Calculated properties

1. (101) surface of α-cristobalite SiO₂ with a single-silanol density of 4.9 nm⁻², etch step (*O)3SiF + HF(g) + MeOH(g) → (*O)2SiF2 + *OH + CH3OH(g) (HF breaking the Si-O back bond, with MeOH as the proton's relay), 1.63 nm² cell: RPBE//r2SCAN+rVV10 (remark: r2SCAN+rVV10 missed its lab check on barriers; a better way to the gas may need less) largest forward energy span between any two states of the reaction profile, including desorption 2.06 eV